First-principles data

With GGA-PBEsol, we obtain for B2 MnNi (Pm-3m, cubic) an E_form of 0.04 eV atom⁻¹.

With vdW-DF, we obtain for Y2Sc3InAl2N8 (Pm) (remark: doubtful: it includes the strain energy of another functional's geometry) an E_form of -1.55 eV atom⁻¹.

With r2SCAN+D3(BJ), we obtain for orthorhombic ordered InP0.6Sb0.4 (Imm2, orthorhombic) (remark: doubtful: it includes the strain energy of another functional's geometry) an E_form of -0.27 eV atom⁻¹.

Calculations on monoclinic Ag4HfPb2Se8Sn (C2, monoclinic) with r²SCAN (remark: doubtful: it includes the strain energy of another functional's geometry) yield an E_form of -0.49 eV atom⁻¹.